Calculated properties

Formula	Symmetry	System	Method	Remark	Relative energy vs. the C2/m ordering with 67% heteroatomic pairs [meV per atom]
Fr3CuAg2Bi2 intermetallic	C2/m	C2/m order with 33% unlike pairs	PET-MAD-S 1.6 (machine-learned potential)	-	0.670
Ba3Cu6SiGe2	C2/c	-	HSEsol	doubtful: it includes the strain energy of another functional's geometry	-0.162
rubidium silver gold sulfide (RbAg2AuS2)	C2/m	C2/m order with 33% unlike pairs	r²SCANh	doubtful: it includes the strain energy of another functional's geometry	8.037
titanium aluminum gallium nitride (Ti6AlGa2N3)	C2/m	C2/m order with 33% unlike pairs	HSE12s	doubtful: it includes the strain energy of another functional's geometry	-0.707
HfSiGe2O8	P-1	P-1 order with 50% unlike pairs	LDA	doubtful: it includes the strain energy of another functional's geometry	15.66
lanthanum yttrium indium selenide (LaY2In3Se6)	C2/m	C2/m order with 56% unlike pairs	PBEsol	-	0.029
HfZn3AlGa2	P1	-	HSE06	doubtful: it includes the strain energy of another functional's geometry	1.877
cesium silver gold selenide (CsAgAu2Se2)	C2/m	C2/m order with 33% unlike pairs	PBEsol+D3(BJ)	doubtful: it includes the strain energy of another functional's geometry	3.944
francium silver copper sulfide (FrAgCu2S2)	C2/m	C2/m order with 33% unlike pairs	mBEEF	doubtful: it includes the strain energy of another functional's geometry	6.679